Simulation summary

At the one-shot HSE06 on r²SCAN+rVV10 orbitals and geometries level, a β-Ga2O3(100) slab in vacuum (8 cation layers, bulk space group C2/m) (Miller indices referred to a 12.2 × 3.0 × 5.8 Å cell, clean surface) (remark: not checked against measurements; the k-mesh can miss a band edge) shows an ionisation energy (mean of both faces) of 8.18 eV, an Eea averaged over the two sides of 4.11 eV and a calculated band gap (counting any surface states) of 4.07 eV.
At the HSE06 on r²SCAN+rVV10 geometries level, a free-standing (110) slab of monoclinic (P21/c) ZrO2 with 8 cation layers (+1.5% equibiaxial strain, adsorbate-free) (remark: not checked against measurements; the k-mesh can miss a band edge) shows an ionisation energy (mean of both faces) of 6.79 eV, an Eea averaged over the two sides of 1.59 eV and a calculated band gap (counting any surface states) of 5.19 eV.
At the one-shot HSE06 on r²SCAN+rVV10 orbitals and geometries level, a free-standing (011) film of 8 cation layers cut from polar orthorhombic (Pca21) HfO2 (polar axis c, with 1 HF taken up on each face per 37 Å² cell) (remark: this method missed its lab check; it may have no barrier to the lower form; sensitive to the arrangement of H; only metastable; the k-mesh can miss a band edge) shows a depth of the bulk valence band maximum below the vacuum level of the positive polar face of 7.75 eV and an ionization energy from the bulk VBM at the negative polar surface of 10.01 eV.
At the r²SCAN+rVV10 level, a free-standing (100) film of 8 cation layers cut from tetragonal (P42/nmc) Hf0.5Zr0.5O2 (indexed on a 3.6 × 3.6 × 5.2 Å cell, Hf and Zr in alternate planes, in-plane lattice relaxed, with areas as cut, bare) (remark: not checked against measurements; the film left that phase as it relaxed, and what it became depends on the search; the k-mesh can miss a band edge) shows an ionisation energy (mean of both faces) of 6.85 eV, an Eea averaged over the two sides of 2.42 eV and a calculated band gap (counting any surface states) of 4.43 eV.
At the one-shot HSE06 on r²SCAN+rVV10 orbitals and geometries level, a substrate-free alpha-Al2O3 film (R-3c corundum) with (0001) orientation and 8 layers of cations (orientation given for a 4.8 × 4.8 × 13.0 Å bulk cell, top and bottom each with 1 × (O exchanged for 2 F) per 20 Å²) (remark: this method missed its lab check; the k-mesh can miss a band edge) shows an IP (bulk VBM, average of both sides) of 11.38 eV.
According to r²SCAN+rVV10, a free-standing rutile (P42/mnm) TiO2(110) slab with 4 cation layers (2×1 slab, coverage of 1 H2O per 38 Å² on each face) (remark: not checked against measurements; sensitive to the arrangement of H; the k-mesh can miss a band edge) has an ionisation energy (mean of both faces) of 6.58 eV, an Eea averaged over the two sides of 4.12 eV and a calculated band gap (counting any surface states) of 2.47 eV.
According to HSE06 on r²SCAN+rVV10 geometries, a free-standing wurtzite (P6_3mc) AlN(11-20) slab with 5 cation layers (nothing adsorbed on either face) (remark: this method missed its lab check; the k-mesh can miss a band edge) has an IP (bulk VBM, average of both sides) of 6.81 eV.